compound; space group; system; theory; calculated Eg [eV]
Ni₂Cl₃Br; C2/m; biaxial ε∥ = +3%, (001) plane; LDA; 0.38
tungsten molybdenum sulfide WMo₃S₈; P6̄m2; -; HSE06@PBE; 1.25